First-principles data

compound; space group; functional; remark; ΔE_mix vs. R3̄ CoTiO₃ and R3̄ CoSnO₃ [meV per atom]
Co₂TiSnO₆; R3, No. 146; DFT-LDA; doubtful: it includes the strain energy of another functional's geometry; 33.94